r2SCAN with semicore states run on a-InGaZnO₄, O atom (bonded to 3 In and 1 Ga at 1.91 to 2.40 Å), defect-free, quenched sample 8 (remark: such values missed their lab check; a learned potential made the glass) finished: quadrupole coupling C_Q of ¹⁷O = 3.91 MHz